{"compound": "indium gallium nitride (InGa3N4)", "space_group": "P6_3mc, hexagonal", "system": "neutral gallium self-interstitial (Ga_{i}), 48-atom cell", "method": "PBE", "remark": "doubtful", "total spin magnetic moment of the cell [Bohr magnetons]": 0.000, "largest atomic spin magnetic moment [Bohr magnetons]": 0.000}
{"compound": "HfSiO4", "space_group": "P2_1, monoclinic", "system": "aluminum dopant on a silicon site (AlSi) (site 1 of 2), 1 in 4", "method": "PBEsol", "total spin magnetic moment of the cell [Bohr magnetons]": 1, "largest atomic spin magnetic moment [Bohr magnetons]": 0.135}